{"compound": "α-cristobalite SiO2(101) with 4.9 single silanols per nm²", "system": "N atom (in C4H12NOSi; bonded to 2 C and Si; accepting an H bond from O) of the adsorbed product of the step O-SiMe2(NMe2)* + N2O → O-SiMe(NMe2)(OMe)* + N2 (earlier: SiMe2(NMe2)2 binds at O-H and loses NMe2 as HNMe2), coverage 0.61 per nm²", "method": "r2SCAN ΔSCF on r2SCAN+rVV10 geometries", "remark": "not checked against measurements; the product may have lower forms", "core-level N 1s binding-energy shift (relative to N bonded to 2 C and Si in gaseous SiMe2(NMe2)2) [eV]": 1.01, "initial-state part of the N 1s shift (relative to N bonded to 2 C and Si in gaseous SiMe2(NMe2)2) [eV]": 1.59, "final-state (screening) part of the N 1s shift (relative to N bonded to 2 C and Si in gaseous SiMe2(NMe2)2) [eV]": -0.58}
{"compound": "baddeleyite-type HfO₂", "system": "pair made of a Si dopant on a Hf site and a N dopant on an O site, charge -1, on the O site with 4 Hf at 2.14 to 2.25 Å, atom: N with 1 Si at 1.76 Å and 3 Hf at 2.22 to 2.30 Å, part of the defect", "method": "PBEsol ΔSCF on r2SCAN geometries", "remark": "such values missed their lab check", "core-level N 1s binding-energy shift (relative to N on O's site at charge -1) [eV]": 0.63}